First-principles data

Crystal, System, Functional, Remark, C_Q (e²qQ/h) of ¹⁷O [MHz]
a-InGaZnO4, "O atom (bonded to 2 In and 1 Zn; 3.24 Å from the defect) at an O vacancy holding one H (charge -1; as H on metal; the missing O was bonded to 2 In and 1 Ga; nearest metals In at 1.9 Å, In at 2.5 Å, Ga at 3.1 Å, Ga at 3.7 Å and Ga at 3.8 Å)", LAK on r2SCAN geometries, "such values missed their lab check; a learned potential made the glass; it may ionize in a larger cell; metals trap two of the electrons, and in HSE06 such forms are almost never as stable as charge +1", 4.41